At the r²SCAN level, SrIrF6 (P-1, No. 2) shows an electrons per atom (filled shells, Ir 5d) of 6.4, a band centre from the valence band top (filled shells, Ir 5d) of -3.20 eV, an electrons per atom (filled shells, F 2p) of 5.6 and a band centre from the valence band top (filled shells, F 2p) of -4.50 eV.
According to r²SCAN, SrAl2S4 (strontium thioaluminate) (I422, No. 97) has an energy above hull of 27 meV/atom, a cohesive energy of 4.65 eV/atom and a density of 2.71 g/cm³.
At the r²SCAN level, Ta4Ir5In (Pmmm) shows a permittivity at 633 nm (ε1) of 11 and a permittivity at 633 nm (ε2) of 19.
According to r²SCAN, Zr6CoCu (I4/mmm, No. 139) has a permittivity at 633 nm (ε1) of -7.2 and a permittivity at 633 nm (ε2) of 23.